Relaxed structures from a DFT study of a Ga vacancy near the interface of HfO2 on GaAs(110)

They can include metastable forms and reference structures, such as a clean host or a free molecule. Learned potentials proposed many of the starting structures, and made any amorphous part.

A periodic cell (As48Ga47H4Hf39O78, charge +1), relaxed in r2SCAN:
216
Lattice="11.3358 0 0 0 12.0234 0 -0.0142 0.5917 27.5038" pbc="T T T"
As 7.104 0.109 0.042
Ga 8.225 2.299 0.104
As 1.303 0.163 0.347
As 6.917 4.401 0.294
Ga 2.913 2.068 0.355
As 1.349 4.047 0.433
Ga 8.5 6.22 0.616
Ga 2.645 10.171 0.587
Ga 8.849 10.479 0.603
As 1.3 8.093 0.736
As 7.418 8.424 0.698
Ga 2.633 6.04 0.793
Ga 5.85 0.204 2.219
As 9.879 2.224 2.188
As 4.272 2.091 2.392
Ga 5.662 4.137 2.406
Ga 11.28 4.198 2.431
As 4.324 10.187 2.425
As 4.35 6.186 2.479
Ga 5.747 8.198 2.511
Ga 0.426 0.578 2.633
As 9.953 6.25 2.551
Ga 11.278 8.316 2.711
As 10.21 10.499 2.669
Ga 2.455 1.883 4.102
Ga 8.522 2.145 4.239
As 7.087 0.161 4.351
As 7.079 4.122 4.409
As 1.433 4.154 4.365
As 2.784 10.306 4.43
Ga 2.92 6.106 4.468
Ga 8.483 6.133 4.486
As 7.165 8.199 4.483
Ga 8.554 10.25 4.451
As 1.535 8.146 4.559
As 4.034 2.042 6.242
Ga 5.616 0.178 6.313
As 9.912 2.207 6.304
Ga 5.577 4.018 6.358
Ga 0.062 4.183 6.38
As 9.941 6.162 6.446
Ga 5.714 8.105 6.438
As 4.271 10.109 6.394
As 4.29 6.109 6.478
Ga 0.051 8.162 6.549
As 9.922 10.138 6.492
Ga 11.083 0.184 6.832
As 7.056 12.149 8.321
Ga 2.862 2.148 8.398
Ga 8.473 2.146 8.351
As 7.02 4.115 8.383
As 1.452 4.153 8.379
Ga 8.479 6.126 8.429
Ga 2.812 10.141 8.429
Ga 2.875 6.142 8.494
As 1.439 8.127 8.533
As 7.072 8.153 8.467
Ga 8.489 10.151 8.519
As 1.433 12.174 8.535
As 9.948 2.171 10.32
Ga 5.658 12.17 10.333
As 4.218 2.127 10.443
Ga 5.621 4.138 10.429
Ga 0.046 4.168 10.363
As 9.893 6.126 10.433
As 4.188 10.192 10.444
As 4.254 6.171 10.517
Ga 0.012 8.102 10.539
Ga 5.627 8.203 10.457
As 9.96 10.129 10.507
Ga 11.317 12.175 10.588
As 7.254 12.165 12.198
Ga 8.475 2.256 12.252
As 1.496 4.151 12.329
As 7.007 4.168 12.431
Ga 8.361 6.188 12.357
As 7.004 8.208 12.451
Ga 8.542 10.105 12.51
Ga 2.716 10.186 12.49
Ga 2.889 2.117 12.562
Ga 2.949 6.122 12.645
As 1.428 8.093 12.564
As 1.348 12.213 12.65
Ga 5.654 12.093 13.933
As 9.992 2.329 14.198
Ga 11.302 4.488 14.155
As 9.647 6.232 14.403
Ga 11.153 8.186 14.424
As 4.139 10.217 14.401
As 4.319 2.056 14.547
Ga 5.67 4.156 14.531
Ga 5.622 8.23 14.505
Ga 11.094 12.224 14.649
As 4.267 6.175 14.741
As 9.768 10.185 14.678
H 8.933 2.394 15.277
O 1.137 5.055 15.427
O 6.471 11.686 15.593
H 6.588 8.452 15.709
O 7.002 4.138 15.955
O 0.385 8.023 16.312
O 0.069 0.732 16.519
Hf 4.356 11.941 16.621
Hf 8.31 5.635 16.742
Hf 1.557 6.261 16.824
O 8.649 7.909 17.215
O 9.053 3.839 17.305
Hf 10.231 9.079 17.341
O 6.513 6.318 17.44
Hf 7.225 11.632 17.384
O 3.076 1.209 17.474
O 5.843 1.215 17.459
O 2.725 10.769 17.484
Hf 6.913 2.885 17.626
O 3.228 7.506 17.636
O 8.52 1.332 17.693
Hf 10.379 2.353 17.658
O 2.882 4.933 17.71
O 5.364 10.528 17.774
O 8.973 10.679 17.814
O 5.083 3.803 17.866
Hf 4.627 5.961 18.034
O 0.228 5.553 18.051
Hf 1.288 12.209 18.069
O 1.072 2.483 18.209
Hf 3.201 3.038 18.393
Hf 3.699 9.313 18.487
O 8.707 5.971 18.75
O 0.064 10.438 18.68
Hf 7.412 7.596 18.939
O 10.801 0.954 19.141
O 10.617 7.962 19.063
O 5.271 7.787 19.244
O 7.238 11.816 19.49
Hf 10.542 5.955 19.647
Hf 9.313 11.715 19.611
O 7.149 3.244 19.665
O 10.409 3.483 19.676
O 2.151 9.092 19.874
O 7.692 9.304 19.889
O 1.926 0.696 19.996
O 4.904 5.257 19.997
O 4.337 2.163 20.053
O 2.245 3.771 20.059
O 4.2 10.391 20.228
Hf 0.712 2.432 20.445
Hf 0.161 9.177 20.381
Hf 6.274 10.503 20.66
O 7.245 6.845 20.837
Hf 8.771 3.417 20.936
O 8.924 1.273 20.983
Hf 5.522 3.476 20.978
O 0.667 6.417 21.045
O 10.13 10.628 21.097
O 9.409 5.307 21.238
Hf 3.485 0.612 21.257
Hf 5.256 6.823 21.283
O 3.284 7.094 21.464
Hf 2.261 5.19 21.563
O 5.421 12.128 21.626
O 10.043 8.064 21.699
Hf 3.125 9.19 21.753
O 5.293 8.852 21.894
O 0.16 1.304 22.099
O 0.879 3.725 22.118
O 7.215 4.363 22.126
O 1.139 8.949 22.247
O 4.102 4.304 22.258
O 7.539 10.882 22.351
O 2.888 1.89 22.601
Hf 8.184 6.288 22.586
O 3.058 11.083 22.596
O 5.929 2.341 22.722
Hf 9.198 9.602 22.753
Hf 9.662 0.916 22.875
O 9.321 3.012 22.862
Hf 0.203 7.276 23.073
O 5.867 6.533 23.204
O 7.747 8.291 23.345
O 1.774 5.917 23.387
Hf 6.259 12.295 23.416
O 9.995 6.081 23.628
Hf 0.935 2.453 23.753
O 10.04 11.167 23.822
Hf 5.813 8.675 23.938
Hf 4.223 3.07 23.98
Hf 7.592 3.207 24.011
O 3.545 8.833 23.958
O 7.909 1.161 24.064
O 10.255 8.629 24.203
O 5.54 10.629 24.323
O 4.594 0.985 24.511
O 7.815 5.348 24.489
O 10.709 1.477 24.63
Hf 3.415 11.419 24.582
O 1.723 12.479 24.703
O 2.415 3.253 24.836
O 4.008 5.075 24.801
O 0.176 4.254 24.906
O 5.924 3.563 25.029
Hf 5.822 5.716 25.208
O 0.89 7.309 25.184
Hf 2.033 5.285 25.295
O 0.971 9.908 25.345
Hf 9.811 5.117 25.386
Hf 11.305 11.705 25.411
O 5.733 7.654 25.598
Hf 2.563 8.569 25.674
O 8.816 3.391 25.794
Hf 10.744 8.609 26.098
O 3.431 10.341 26.343
O 3.128 6.805 26.432
O 9.742 6.818 26.576
H 3.948 2.716 26.705
O 10.051 10.475 26.655
H 6.555 9.145 26.972

A periodic cell (As48Ga47H4Hf39O78, charge +1), relaxed in r2SCAN:
216
Lattice="11.3358 0 0 0 12.0234 0 -0.0142 0.5917 27.5038" pbc="T T T"
Ga 8.225 2.288 0.097
As 1.269 0.107 0.316
As 6.937 4.408 0.311
Ga 2.841 2.049 0.438
As 1.342 4.051 0.444
Ga 8.725 10.367 0.493
Ga 2.735 10.174 0.637
Ga 8.54 6.207 0.658
As 7.331 8.345 0.688
Ga 2.632 6.044 0.814
As 1.319 8.111 0.752
Ga 5.826 0.117 2.143
As 9.83 2.191 2.204
Ga 0.063 0.225 2.422
As 4.325 2.127 2.406
Ga 5.653 4.194 2.401
Ga 11.316 4.103 2.451
As 4.318 6.25 2.529
Ga 5.638 8.333 2.509
As 10.011 6.194 2.594
As 4.233 10.329 2.571
As 9.991 10.26 2.581
Ga 0.041 8.261 2.789
As 7.07 0.162 4.313
Ga 8.508 2.134 4.282
As 1.481 0.158 4.426
Ga 2.919 2.127 4.408
As 1.459 4.17 4.404
As 7.08 4.16 4.409
Ga 8.484 6.154 4.492
Ga 2.82 6.251 4.495
As 7.095 8.2 4.485
Ga 8.503 10.214 4.507
As 1.639 8.422 4.656
As 9.929 2.161 6.304
As 4.128 10.133 6.32
Ga 5.613 12.12 6.282
Ga 0.026 4.15 6.38
Ga 5.684 4.131 6.426
Ga 5.636 8.185 6.442
Ga 0.045 12.155 6.416
As 4.262 2.145 6.45
As 4.271 6.156 6.481
As 9.925 6.159 6.465
Ga 0.052 8.136 6.463
As 9.951 10.166 6.487
Ga 8.496 2.125 8.316
As 7.061 12.137 8.317
Ga 2.836 2.136 8.448
As 1.446 4.165 8.372
As 7.081 4.152 8.434
Ga 8.492 6.162 8.443
Ga 2.793 10.162 8.399
Ga 2.856 6.167 8.489
As 1.41 8.15 8.512
As 7.069 8.191 8.459
Ga 8.531 10.164 8.481
As 1.393 12.183 8.477
As 9.947 2.175 10.307
Ga 0.041 4.173 10.347
Ga 5.651 12.168 10.319
Ga 5.624 4.144 10.437
As 9.906 6.153 10.444
Ga 5.624 8.208 10.442
As 4.183 10.196 10.434
As 4.221 2.136 10.466
As 4.25 6.182 10.509
Ga 0.029 8.119 10.532
As 9.975 10.146 10.495
Ga 0.006 12.187 10.537
Ga 8.485 2.257 12.243
As 7.258 12.17 12.18
As 1.498 4.156 12.316
As 7.017 4.174 12.432
Ga 8.37 6.194 12.355
As 7.012 8.216 12.437
Ga 8.555 10.11 12.498
Ga 2.706 10.195 12.487
Ga 2.891 2.118 12.572
Ga 2.956 6.123 12.641
As 1.434 8.1 12.561
As 1.342 12.221 12.633
Ga 5.668 12.099 13.93
Ga 11.314 4.5 14.148
As 10.001 2.337 14.192
As 9.653 6.236 14.403
Ga 11.159 8.188 14.424
As 4.152 10.218 14.382
As 4.332 2.059 14.548
Ga 5.687 4.153 14.532
Ga 5.631 8.235 14.495
Ga 11.1 12.231 14.642
As 4.287 6.174 14.726
As 9.775 10.191 14.667
H 8.945 2.399 15.275
O 1.158 5.082 15.408
O 6.487 11.691 15.583
H 6.599 8.468 15.695
O 7.012 4.133 15.953
O 0.389 8.028 16.309
O 0.073 0.729 16.512
Hf 4.363 11.941 16.619
Hf 8.319 5.633 16.745
Hf 1.557 6.263 16.831
O 8.654 7.903 17.213
O 9.057 3.834 17.307
Hf 10.236 9.074 17.345
O 6.519 6.314 17.431
Hf 7.233 11.628 17.379
O 3.079 1.206 17.465
O 5.846 1.208 17.458
O 2.733 10.765 17.474
Hf 6.918 2.88 17.624
O 3.232 7.502 17.625
O 8.521 1.328 17.683
Hf 10.383 2.349 17.66
O 2.883 4.93 17.706
O 5.37 10.522 17.759
O 8.982 10.676 17.807
O 5.086 3.797 17.854
O 0.217 5.543 18.037
Hf 4.632 5.954 18.028
Hf 1.291 12.203 18.064
O 1.076 2.477 18.204
Hf 3.204 3.034 18.39
Hf 3.705 9.308 18.482
O 0.07 10.43 18.678
O 8.709 5.967 18.751
Hf 7.412 7.589 18.939
O 10.804 0.945 19.136
O 10.626 7.952 19.059
O 5.273 7.776 19.237
O 7.243 11.808 19.484
Hf 10.545 5.944 19.647
Hf 9.317 11.706 19.613
O 7.155 3.235 19.661
O 10.415 3.476 19.676
O 2.157 9.085 19.868
O 7.698 9.299 19.878
O 1.933 0.69 19.988
O 4.342 2.158 20.043
O 4.917 5.247 19.986
O 2.248 3.765 20.056
O 4.21 10.382 20.22
Hf 0.718 2.423 20.447
Hf 0.167 9.166 20.382
Hf 6.281 10.496 20.659
O 7.248 6.843 20.836
Hf 8.775 3.408 20.937
O 8.931 1.264 20.981
Hf 5.528 3.465 20.974
O 0.672 6.407 21.04
O 10.135 10.614 21.093
O 9.412 5.3 21.234
Hf 3.491 0.603 21.251
Hf 5.258 6.805 21.282
O 3.288 7.083 21.458
Hf 2.262 5.18 21.565
O 5.428 12.125 21.619
O 10.048 8.053 21.698
Hf 3.129 9.18 21.75
O 5.296 8.839 21.886
O 0.166 1.294 22.096
O 0.885 3.713 22.119
O 7.22 4.356 22.123
O 4.111 4.302 22.249
O 1.144 8.937 22.242
O 7.542 10.87 22.345
O 2.897 1.888 22.59
Hf 8.188 6.281 22.586
O 3.064 11.074 22.582
O 5.934 2.335 22.718
Hf 9.203 9.591 22.755
Hf 9.669 0.907 22.876
O 9.326 3.005 22.86
Hf 0.21 7.267 23.078
O 5.874 6.52 23.199
O 7.748 8.282 23.348
O 1.779 5.904 23.388
Hf 6.262 12.29 23.414
O 10.001 6.069 23.626
Hf 0.944 2.438 23.757
O 10.042 11.155 23.813
Hf 5.808 8.668 23.926
Hf 4.228 3.062 23.973
Hf 7.6 3.202 24.012
O 3.542 8.829 23.952
O 7.914 1.155 24.056
O 10.263 8.614 24.201
O 5.543 10.62 24.309
O 4.596 0.977 24.502
O 7.818 5.344 24.488
O 10.715 1.464 24.627
Hf 3.42 11.404 24.576
O 1.726 12.466 24.677
O 2.427 3.237 24.841
O 4.013 5.064 24.796
O 0.184 4.243 24.911
O 5.926 3.551 25.03
Hf 5.826 5.704 25.206
O 0.903 7.294 25.186
Hf 2.039 5.275 25.299
O 0.982 9.89 25.345
Hf 9.819 5.112 25.389
Hf 11.317 11.689 25.409
O 5.692 7.642 25.58
Hf 2.581 8.561 25.691
O 8.821 3.392 25.79
Hf 10.759 8.591 26.099
O 3.441 10.337 26.329
O 3.126 6.783 26.443
O 9.755 6.806 26.588
O 10.03 10.442 26.619
H 3.879 2.634 26.784
H 6.47 8.891 26.958
As 7.09 0.713 27.498

A periodic cell (As48Ga47H4Hf39O78, charge +3), relaxed in r2SCAN:
216
Lattice="11.3358 0 0 0 12.0234 0 -0.0142 0.5917 27.5038" pbc="T T T"
Ga 8.203 2.268 0.05
As 1.267 0.124 0.284
As 6.891 4.361 0.269
Ga 2.861 2.042 0.417
As 1.342 4.006 0.426
Ga 8.673 10.375 0.422
Ga 8.483 6.152 0.595
As 7.315 8.318 0.645
Ga 2.658 10.187 0.57
Ga 2.623 5.98 0.795
As 1.365 8.085 0.835
Ga 5.902 0.252 2.22
As 9.827 2.151 2.192
Ga 10.94 8.202 2.335
Ga 0.074 0.233 2.377
As 4.322 2.14 2.406
Ga 0.003 4.039 2.415
Ga 5.721 4.161 2.401
As 4.332 10.303 2.403
As 4.362 6.22 2.457
Ga 5.717 8.272 2.518
As 9.918 6.065 2.573
As 9.915 10.319 2.562
Ga 8.565 2.16 4.307
As 1.507 0.182 4.429
As 7.108 0.195 4.363
Ga 3.008 2.135 4.45
As 1.443 4.09 4.413
As 7.095 4.132 4.431
As 2.782 10.058 4.361
Ga 3.152 5.787 4.475
Ga 8.444 6.151 4.511
As 7.107 8.197 4.5
Ga 8.469 10.22 4.517
As 9.964 2.159 6.331
Ga 5.712 0.228 6.36
Ga 0.066 4.141 6.449
As 4.24 10.259 6.372
Ga 0.079 0.179 6.487
As 4.281 2.192 6.505
Ga 5.722 4.16 6.466
As 9.916 6.115 6.46
As 4.29 6.204 6.53
Ga 5.673 8.234 6.462
As 9.941 10.231 6.474
Ga 11.08 8.166 6.874
Ga 8.537 2.168 8.361
As 1.458 4.172 8.421
Ga 2.82 10.247 8.44
As 7.107 12.186 8.363
As 1.408 0.198 8.522
Ga 2.861 2.165 8.515
As 7.099 4.166 8.466
Ga 2.854 6.155 8.544
Ga 8.476 6.188 8.5
As 1.476 8.184 8.514
As 7.074 8.22 8.466
Ga 8.53 10.199 8.541
As 9.964 2.21 10.344
Ga 0.045 4.204 10.402
As 4.198 10.224 10.445
Ga 5.677 12.196 10.362
As 4.245 2.156 10.507
Ga 5.625 4.179 10.47
As 4.263 6.213 10.531
As 9.919 6.184 10.459
Ga 5.638 8.244 10.471
As 9.988 10.173 10.52
Ga 0.031 8.154 10.569
Ga 0.007 12.222 10.584
As 7.271 12.195 12.214
Ga 8.481 2.289 12.267
As 1.512 4.181 12.341
As 7.022 4.206 12.447
Ga 8.367 6.228 12.378
As 7.015 8.243 12.456
Ga 8.553 10.134 12.521
Ga 2.721 10.226 12.497
Ga 2.893 2.143 12.609
As 1.454 8.127 12.571
Ga 2.958 6.15 12.671
As 1.354 12.244 12.653
Ga 5.655 12.123 13.936
As 10.003 2.353 14.202
Ga 11.308 4.511 14.159
As 9.66 6.256 14.407
Ga 11.16 8.21 14.422
As 4.147 10.241 14.396
Ga 5.676 4.181 14.539
Ga 5.633 8.263 14.513
As 4.331 2.085 14.572
Ga 11.096 12.243 14.645
As 4.287 6.205 14.747
As 9.775 10.205 14.676
H 8.945 2.421 15.282
O 1.161 5.088 15.407
O 6.467 11.695 15.589
H 6.601 8.49 15.713
O 7.007 4.151 15.95
O 0.393 8.042 16.304
O 0.069 0.742 16.51
Hf 4.361 11.949 16.625
Hf 8.315 5.643 16.738
Hf 1.556 6.276 16.823
O 8.655 7.909 17.207
O 9.049 3.845 17.306
Hf 10.234 9.081 17.335
O 6.516 6.328 17.434
Hf 7.232 11.641 17.373
O 3.075 1.213 17.47
O 5.845 1.22 17.461
O 2.722 10.773 17.474
Hf 10.379 2.361 17.646
Hf 6.917 2.891 17.616
O 3.23 7.512 17.629
O 8.524 1.335 17.677
O 2.881 4.939 17.696
O 5.367 10.534 17.782
O 8.972 10.675 17.802
O 5.087 3.809 17.862
O 0.218 5.551 18.033
Hf 4.626 5.964 18.018
Hf 1.288 12.218 18.057
O 1.074 2.487 18.201
Hf 3.2 3.046 18.377
Hf 3.692 9.321 18.473
O 8.707 5.976 18.747
O 0.051 10.448 18.681
Hf 7.419 7.602 18.927
O 10.802 0.964 19.132
O 10.627 7.96 19.053
O 5.271 7.792 19.243
O 7.249 11.82 19.48
Hf 10.541 5.948 19.634
Hf 9.324 11.712 19.59
O 7.149 3.243 19.656
O 10.413 3.489 19.671
O 2.143 9.088 19.865
O 7.697 9.302 19.894
O 1.921 0.693 19.989
O 4.328 2.161 20.047
O 2.241 3.775 20.047
O 4.885 5.256 19.992
O 4.183 10.401 20.218
Hf 0.713 2.431 20.432
Hf 0.155 9.181 20.369
Hf 6.265 10.509 20.625
O 7.244 6.841 20.825
Hf 8.771 3.408 20.921
O 8.926 1.271 20.974
Hf 5.518 3.476 20.955
O 0.661 6.405 21.048
O 10.122 10.627 21.09
Hf 3.484 0.602 21.238
O 9.407 5.299 21.23
Hf 5.251 6.836 21.247
Hf 2.269 5.18 21.549
O 3.279 7.092 21.467
O 5.422 12.127 21.608
O 10.036 8.054 21.685
Hf 3.112 9.188 21.734
O 5.28 8.859 21.884
O 0.159 1.296 22.089
O 0.895 3.713 22.122
O 7.209 4.351 22.113
O 1.127 8.948 22.246
O 4.092 4.279 22.251
O 7.522 10.864 22.341
O 2.882 1.87 22.603
Hf 8.18 6.273 22.563
O 3.066 11.076 22.588
O 5.929 2.33 22.714
Hf 9.181 9.597 22.723
Hf 9.66 0.914 22.856
O 9.316 3.006 22.858
Hf 0.198 7.26 23.039
O 5.861 6.524 23.177
O 7.743 8.276 23.34
O 1.772 5.913 23.381
Hf 6.26 12.281 23.397
O 9.993 6.073 23.618
Hf 0.949 2.425 23.737
O 10.038 11.15 23.798
Hf 5.818 8.674 23.903
Hf 4.213 3.048 23.957
Hf 7.569 3.192 23.975
O 3.528 8.844 23.951
O 7.906 1.149 24.055
O 10.234 8.613 24.191
O 5.542 10.618 24.327
O 4.592 0.967 24.501
O 7.808 5.329 24.472
O 10.717 1.459 24.622
Hf 3.432 11.39 24.565
O 1.717 12.421 24.689
O 3.987 5.067 24.778
O 2.42 3.218 24.859
O 0.178 4.237 24.906
O 5.907 3.556 25.019
Hf 5.804 5.707 25.146
O 0.885 7.286 25.198
Hf 2.021 5.26 25.267
Hf 9.801 5.094 25.357
O 0.962 9.86 25.401
Hf 11.291 11.681 25.374
O 5.673 7.642 25.563
Hf 2.574 8.541 25.651
O 8.807 3.374 25.788
Hf 10.738 8.573 26.053
O 3.418 10.306 26.355
O 3.103 6.782 26.46
O 9.735 6.777 26.584
O 10 10.433 26.614
H 3.927 2.61 26.8
H 6.396 8.827 26.954
As 7.01 0.707 27.5

A periodic cell (As48Ga47H4Hf39O78, charge +3), relaxed in r2SCAN:
216
Lattice="11.3358 0 0 0 12.0234 0 -0.0142 0.5917 27.5038" pbc="T T T"
Ga 8.166 2.277 0.051
As 1.239 0.13 0.271
As 6.892 4.382 0.277
Ga 2.822 2.06 0.404
As 1.327 4.038 0.432
Ga 8.66 10.364 0.433
Ga 2.572 10.144 0.527
Ga 8.5 6.165 0.618
As 7.3 8.315 0.649
As 1.269 8.065 0.711
Ga 2.618 6.029 0.771
Ga 5.815 0.218 2.172
As 9.825 2.178 2.172
Ga 0.003 0.215 2.339
As 4.305 2.145 2.389
Ga 11.319 4.085 2.435
Ga 5.691 4.181 2.389
As 4.249 10.247 2.353
As 4.328 6.198 2.471
Ga 5.666 8.232 2.485
As 9.93 10.261 2.525
As 9.971 6.152 2.553
Ga 11.241 8.236 2.649
As 7.118 0.164 4.295
Ga 8.567 2.183 4.277
As 1.459 0.176 4.378
Ga 2.951 2.165 4.397
As 1.473 4.159 4.398
As 7.097 4.151 4.411
Ga 2.893 6.195 4.435
Ga 8.515 6.137 4.486
As 7.125 8.219 4.455
As 1.496 8.261 4.509
Ga 8.543 10.229 4.51
As 3.02 10.26 4.542
As 9.972 2.176 6.316
Ga 0.053 0.17 6.435
Ga 5.993 0.566 6.358
Ga 0.063 4.179 6.392
Ga 5.731 4.166 6.44
As 9.981 6.196 6.444
As 4.24 2.189 6.477
As 4.25 6.162 6.49
Ga 5.978 7.816 6.497
Ga 0.049 8.224 6.516
As 9.97 10.206 6.486
Ga 8.573 2.195 8.356
As 1.472 4.188 8.385
As 7.122 4.18 8.444
As 7.143 12.172 8.415
As 1.404 0.226 8.49
Ga 2.879 2.186 8.533
Ga 8.576 6.167 8.464
As 1.436 8.136 8.521
As 7.142 8.212 8.535
Ga 8.605 10.191 8.507
Ga 2.902 6.168 8.559
Ga 2.586 10.207 8.867
As 9.989 2.214 10.346
Ga 0.091 4.199 10.387
Ga 5.681 12.239 10.39
As 4.253 2.18 10.519
Ga 5.669 4.182 10.46
As 9.941 6.158 10.473
Ga 5.65 8.195 10.504
As 4.263 10.223 10.536
As 10.005 10.164 10.524
As 4.273 6.19 10.558
Ga 0.035 8.133 10.583
Ga 0.011 12.219 10.596
As 7.29 12.2 12.221
Ga 8.507 2.292 12.274
As 1.524 4.175 12.347
Ga 8.387 6.212 12.385
As 7.039 4.196 12.45
As 7.044 8.235 12.466
Ga 8.57 10.136 12.521
Ga 2.901 2.143 12.626
As 1.452 8.112 12.587
Ga 2.706 10.21 12.573
Ga 2.967 6.141 12.702
As 1.36 12.243 12.663
Ga 5.67 12.126 13.947
As 10.02 2.361 14.209
Ga 11.321 4.521 14.166
As 9.665 6.252 14.417
Ga 11.157 8.208 14.435
As 4.182 10.233 14.418
Ga 5.689 4.173 14.544
Ga 5.659 8.248 14.52
As 4.341 2.081 14.576
As 9.773 10.205 14.674
Ga 11.088 12.243 14.662
As 4.314 6.197 14.755
H 8.957 2.434 15.284
O 1.193 5.123 15.383
O 6.48 11.698 15.59
H 6.631 8.485 15.712
O 7.012 4.142 15.946
O 0.386 8.049 16.307
O 0.06 0.735 16.511
Hf 4.356 11.948 16.643
Hf 8.31 5.645 16.75
Hf 1.539 6.28 16.841
O 8.646 7.903 17.208
O 9.035 3.842 17.315
Hf 10.225 9.077 17.347
O 6.507 6.32 17.427
Hf 7.229 11.64 17.382
O 3.061 1.213 17.464
O 5.833 1.215 17.466
O 2.718 10.771 17.475
Hf 6.906 2.888 17.619
O 3.214 7.507 17.619
O 8.511 1.335 17.673
Hf 10.368 2.363 17.662
O 2.862 4.94 17.707
O 5.07 3.806 17.841
O 5.362 10.53 17.78
O 8.967 10.674 17.803
O 0.175 5.533 18.006
Hf 4.616 5.958 18.016
Hf 1.277 12.21 18.061
O 1.061 2.483 18.199
Hf 3.187 3.042 18.38
Hf 3.684 9.312 18.476
O 0.048 10.439 18.678
O 8.69 5.976 18.754
Hf 7.399 7.598 18.933
O 10.626 7.948 19.045
O 10.79 0.955 19.133
O 5.256 7.783 19.232
O 7.239 11.816 19.483
Hf 10.528 5.937 19.634
Hf 9.313 11.707 19.602
O 7.136 3.239 19.653
O 10.401 3.482 19.671
O 2.136 9.079 19.858
O 7.687 9.301 19.887
O 1.91 0.689 19.985
O 4.318 2.158 20.036
O 2.228 3.766 20.047
O 4.885 5.247 19.98
O 4.177 10.394 20.216
Hf 0.702 2.423 20.44
Hf 0.149 9.169 20.37
Hf 6.256 10.503 20.632
O 7.227 6.84 20.824
Hf 8.756 3.407 20.924
O 8.913 1.268 20.972
Hf 5.506 3.468 20.957
O 0.652 6.397 21.03
O 10.117 10.616 21.086
Hf 3.473 0.598 21.236
O 9.392 5.296 21.226
Hf 5.236 6.817 21.256
Hf 2.252 5.175 21.547
O 3.266 7.082 21.452
O 5.41 12.126 21.606
O 10.025 8.046 21.672
Hf 3.105 9.18 21.734
O 5.273 8.846 21.873
O 0.142 1.291 22.09
O 0.877 3.708 22.118
O 7.194 4.351 22.109
O 4.085 4.286 22.241
O 1.121 8.934 22.235
O 7.51 10.863 22.338
O 2.873 1.872 22.591
Hf 8.163 6.271 22.567
O 3.046 11.072 22.578
O 5.915 2.33 22.712
Hf 9.17 9.587 22.72
Hf 9.641 0.912 22.86
O 9.297 3.005 22.857
Hf 0.18 7.254 23.039
O 5.846 6.517 23.18
O 7.727 8.272 23.331
O 1.757 5.903 23.372
Hf 6.242 12.279 23.399
O 9.975 6.063 23.614
Hf 0.928 2.424 23.743
O 10.012 11.15 23.792
Hf 5.798 8.671 23.903
O 3.521 8.823 23.931
Hf 4.199 3.051 23.954
Hf 7.554 3.192 23.981
O 7.887 1.148 24.056
O 10.229 8.608 24.17
O 5.519 10.616 24.315
O 4.575 0.971 24.497
O 7.79 5.327 24.473
O 10.691 1.46 24.617
Hf 3.403 11.403 24.556
O 1.695 12.443 24.676
O 3.977 5.061 24.771
O 2.405 3.219 24.852
O 0.161 4.233 24.904
O 5.892 3.551 25.022
Hf 5.79 5.705 25.158
O 0.862 7.282 25.167
Hf 2.007 5.261 25.264
O 0.938 9.874 25.343
Hf 9.786 5.092 25.36
Hf 11.27 11.675 25.367
O 5.675 7.642 25.562
Hf 2.54 8.541 25.63
O 8.788 3.371 25.787
Hf 10.712 8.574 26.054
O 3.392 10.313 26.322
O 3.095 6.782 26.422
O 9.713 6.785 26.571
O 9.976 10.433 26.6
H 3.899 2.613 26.797
H 6.374 8.811 26.965
As 6.994 0.696 27.49
